DFT results

r2SCAN+U gives Ba5V5O14 in C2/m (remark: has imaginary modes) a most imaginary phonon frequency of -44 cm-1, a highest phonon frequency of 921 cm-1 and a highest longitudinal phonon frequency at gamma of 912 cm-1.
r2SCAN+rVV10 gives SrAg2(CO3)2 in P-3, trigonal (remark: has imaginary modes) a most imaginary phonon frequency of -26 cm-1, a highest phonon frequency of 1502 cm-1 and a highest longitudinal phonon frequency at gamma of 1502 cm-1.
r2SCAN+U gives Ba2NiTeO6 in R-3m, rhombohedral (remark: has imaginary modes) a most imaginary phonon frequency of -22 cm-1, a highest phonon frequency of 750 cm-1 and a highest longitudinal phonon frequency at gamma of 746 cm-1.
DFT (r2SCAN) predicts that CuV3O8 in Cm, monoclinic (remark: has imaginary modes) has a most imaginary phonon frequency of -17 cm-1.
r2SCAN+rVV10 predicts that AgBiSnTe3 in P21/m, monoclinic (remark: has imaginary modes) has a most imaginary phonon frequency of -36 cm-1 and a highest phonon frequency of 142 cm-1.
DFT (r2SCAN) predicts that SrMgF4 in P21/c, monoclinic (remark: has imaginary modes) has a most imaginary phonon frequency of -13 cm-1, a highest phonon frequency of 566 cm-1 and a highest longitudinal phonon frequency at gamma of 565 cm-1.
DFT (r2SCAN) gives Ba3(PO4)2 in P21/c, monoclinic (remark: has imaginary modes) a most imaginary phonon frequency of -30 cm-1, a highest phonon frequency of 1103 cm-1 and a highest longitudinal phonon frequency at gamma of 1099 cm-1.
DFT (r2SCAN) gives Ca2ZnP2 in P63/mmc, hexagonal (remark: has imaginary modes) a most imaginary phonon frequency of -18 cm-1, a highest phonon frequency of 357 cm-1 and a highest longitudinal phonon frequency at gamma of 357 cm-1.
r2SCAN+rVV10 predicts that Cs2PtSb2 in Cmcm (remark: has imaginary modes) has a most imaginary phonon frequency of -17 cm-1, a highest phonon frequency of 216 cm-1 and a highest longitudinal phonon frequency at gamma of 216 cm-1.
r2SCAN+U gives BaLaFeO4 in I4mm, tetragonal (remark: has imaginary modes) a most imaginary phonon frequency of -72 cm-1, a highest phonon frequency of 690 cm-1 and a highest longitudinal phonon frequency at gamma of 628 cm-1.
r2SCAN+rVV10 gives Sb2SeS2 in R-3m, rhombohedral (remark: has imaginary modes) a most imaginary phonon frequency of -42 cm-1 and a highest phonon frequency of 280 cm-1.
r2SCAN+rVV10 predicts that TlPbYCl6 in P-31c (remark: has imaginary modes) has a most imaginary phonon frequency of -28 cm-1, a highest phonon frequency of 281 cm-1 and a highest longitudinal phonon frequency at gamma of 281 cm-1.
r2SCAN+rVV10 predicts that Ho7PtI12 in R-3, rhombohedral (remark: has imaginary modes) has a most imaginary phonon frequency of -37 cm-1.
DFT (r2SCAN) gives CaNiOTe in P21/m (remark: has imaginary modes) a most imaginary phonon frequency of -55 cm-1, a highest phonon frequency of 553 cm-1 and a highest longitudinal phonon frequency at gamma of 537 cm-1.
DFT (r2SCAN) gives Ta3O7F in Cmmm, orthorhombic (remark: has imaginary modes) a most imaginary phonon frequency of -66 cm-1, a highest phonon frequency of 971 cm-1 and a highest longitudinal phonon frequency at gamma of 971 cm-1.
r2SCAN+rVV10 gives TlPbPS4 in Pnma, orthorhombic (remark: has imaginary modes) a most imaginary phonon frequency of -39 cm-1, a highest phonon frequency of 571 cm-1 and a highest longitudinal phonon frequency at gamma of 571 cm-1.